r²SCAN+rVV10 run on NaYCd2Te2Se2 [P-3m1] finished: volume = 30.2 Å³ per atom